According to DFT-LDA, Ir3Ni2Cu [No. 156] has an average DOS within approximately ±0.2 eV of the Fermi level of 1.355 states/eV per atom.
According to DFT-LDA, hafnium nitride [No. 194] (initial structure: NiAs type) has an average DOS within approximately ±0.2 eV of the Fermi level of 0.363 states/eV per atom and a mean magnitude of the group velocity on the Fermi surface of 4.989 10⁵ m/s.
According to DFT (PBEsol), V5Mo3 [P4/mmm] (+2.4% uniaxial strain along [001], other dimensions held) has an average DOS within approximately ±0.2 eV of the Fermi level of 1.068 states/eV per atom, a strain-induced change in total energy of 8.192 meV/atom and an axial stress under uniaxial loading (tensile positive) of 7.940 GPa.
At the r2SCAN meta-GGA level, HgRhSi2 [No. 129] shows an average DOS within approximately ±0.2 eV of the Fermi level of 0.278 states/eV per atom.
According to DFT (PBEsol), CaCuAl4Ge2 [R-3m] has an average DOS within approximately ±0.2 eV of the Fermi level of 0.206 states/eV per atom.
At the DFT (PBEsol) level, Ti3Ru [No. 225] (at p = 7.5 GPa) shows an average DOS within approximately ±0.2 eV of the Fermi level of 1.672 states/eV per atom, a mean magnitude of the group velocity on the Fermi surface of 3.283 10⁵ m/s, a maximum local spin moment of 0.000 μB and a DOS spin polarization near E_F of -4.69 %.
According to r2SCAN meta-GGA, Mo2IrAg2Pt3 [Pmm2] (on the lattice of Mo2IrCo2Pt3) has an average DOS within approximately ±0.2 eV of the Fermi level of 0.790 states/eV per atom, a VRH shear modulus G of 106.7 GPa, an E_VRH of 291.4 GPa, a ν_VRH of 0.366, a longitudinal sound speed in the polycrystalline material of 5.403 km/s and an isotropic aggregate V_S of 2.486 km/s.
According to r2SCAN meta-GGA, RuAl5 [No. 123] (remark: doubtful) has an average DOS within approximately ±0.2 eV of the Fermi level of 0.276 states/eV per atom.
According to vdW-DF-cx, Ru5Au [No. 123] (using the Pt5Au cell parameters) has an average DOS within approximately ±0.2 eV of the Fermi level of 1.251 states/eV per atom.
At the r2SCAN meta-GGA level, CoAg [No. 129] (remark: doubtful: it relaxed to a cell whose proportions differ from the given one's by over 8%) shows an average DOS within approximately ±0.2 eV of the Fermi level of 0.633 states/eV per atom, a mean magnitude of the group velocity on the Fermi surface of 4.340 10⁵ m/s, a DOS spin polarization near E_F of -59.18 %, a VRH shear modulus G of 41.54 GPa, an E_VRH of 112.5 GPa and a C11 of 176.0 GPa.
At the MN15-L level, La4PTe3 [No. 65] shows an average DOS within approximately ±0.2 eV of the Fermi level of 0.467 states/eV per atom.
According to LAK, Ru6CoAu [No. 200] has an average DOS within approximately ±0.2 eV of the Fermi level of 1.000 states/eV per atom, a DOS spin polarization near E_F of -5.99 % and a maximum local spin moment of 2.251 μB.
When Fe2O3 (R-3c) is measured, the ordered moment is 5 μB (α, corundum, for Fe). According to optB88-vdW+SOC, hematite (ferric oxide) has an average DOS within approximately ±0.2 eV of the Fermi level of 1.338 states/eV per atom, a maximum local spin moment of 2.779 μB and a largest absolute orbital contribution to an atom's magnetic moment of 0.086 μB.
According to optB88-vdW, UPd4Sn [No. 216] has an average DOS within approximately ±0.2 eV of the Fermi level of 1.715 states/eV per atom, a DOS spin polarization near E_F of 52.39 % and a maximum local spin moment of 1.974 μB.
According to HISS, Zr3Pd2PtIn3 [No. 189] (using the Ti3Pd2PtIn3 cell parameters) (remark: doubtful) has an average DOS within approximately ±0.2 eV of the Fermi level of 0.491 states/eV per atom.
According to HSE06 hybrid DFT, CdZn4Se5 [No. 139] (using the PbZn4Se5 cell parameters) has an average DOS within approximately ±0.2 eV of the Fermi level of 0.185 states/eV per atom.
According to AM05, Pt3Ni5 [No. 123] has an average DOS within approximately ±0.2 eV of the Fermi level of 1.641 states/eV per atom, a DOS spin polarization near E_F of -61.65 % and a maximum local spin moment of 0.680 μB.
According to TM, UFeSn [No. 189] (remark: doubtful) has an average DOS within approximately ±0.2 eV of the Fermi level of 1.169 states/eV per atom, a DOS spin polarization near E_F of 67.81 % and a maximum local spin moment of 2.010 μB.
According to HSE06 hybrid DFT, RhCu4Al5 [No. 12] (+3% biaxial strain parallel to (010)) has an average DOS within approximately ±0.2 eV of the Fermi level of 0.237 states/eV per atom, a strain-induced change in total energy of 18.55 meV/atom and a mean in-plane stress σ_∥ (positive = tensile) of 6.287 GPa.
According to HSE06 hybrid DFT, NbAu6Zn [No. 123] has an average DOS within approximately ±0.2 eV of the Fermi level of 0.318 states/eV per atom, a C11 of 134.6 GPa, a C12 of 140.9 GPa, a C13 of 124.3 GPa, a C33 of 249.8 GPa and a C44 of 43.52 GPa.
According to TM, SrRh2O6 [No. 162] (remark: doubtful: the average over energy may be far from the value at the Fermi level itself, and can even change the other way) has an average DOS within approximately ±0.2 eV of the Fermi level of 0.715 states/eV per atom.
At the DFT-LDA level, CrPd2PtNi4 [No. 123] (remark: not the ground state) shows an average DOS within approximately ±0.2 eV of the Fermi level of 1.356 states/eV per atom, a DOS spin polarization near E_F of 28.03 %, a maximum local spin moment of 1.386 μB and a M_orb for the most magnetic atomic species of 0.002 μB.
At the DFT-LDA level, TiNi5 [Cmmm] shows an average DOS within approximately ±0.2 eV of the Fermi level of 1.026 states/eV per atom.
At the DFT-LDA level, Y2Co5P2 [No. 123] shows an average DOS within approximately ±0.2 eV of the Fermi level of 0.679 states/eV per atom, a DOS spin polarization near E_F of -34.35 % and a maximum local spin moment of 0.495 μB.
According to r2SCAN meta-GGA, Ti2Fe2Rh2ZnAl [No. 115] (remark: doubtful) has an average DOS within approximately ±0.2 eV of the Fermi level of 0.567 states/eV per atom, a DOS spin polarization near E_F of -73.90 % and a maximum local spin moment of 1.253 μB.
According to AM05, ZrCuAl [No. 74] has an average DOS within approximately ±0.2 eV of the Fermi level of 1.140 states/eV per atom.
According to DFT (PBEsol), Si2C3 [R3m] (at 2 GPa) has an average DOS within approximately ±0.2 eV of the Fermi level of 0.104 states/eV per atom.
According to DFT (PBEsol), HgSe [P63/mmc] (remark: doubtful) has an average DOS within approximately ±0.2 eV of the Fermi level of 0.425 states/eV per atom.
According to v2-sregTM, Ca3PdGa3Ge2 [No. 189] (+3% biaxial strain parallel to (0001)) has an average DOS within approximately ±0.2 eV of the Fermi level of 0.297 states/eV per atom.
At the DFT (PBEsol) level, Rb2KAs [P63/mmc] (+1% biaxial strain in the (0001) plane) shows an average DOS within approximately ±0.2 eV of the Fermi level of 0.665 states/eV per atom, a strain-induced change in total energy of 0.709 meV/atom and a mean in-plane stress σ_∥ (positive = tensile) of 0.299 GPa.
According to AM05, CaPdPtGe2 [I-4m2] has an average DOS within approximately ±0.2 eV of the Fermi level of 0.529 states/eV per atom.
At the DFT-LDA level, Hg3Cd2Se5 [No. 166] (remark: doubtful: the average over energy may be far from the value at the Fermi level itself, and can even change the other way) shows an average DOS within approximately ±0.2 eV of the Fermi level of 0.430 states/eV per atom.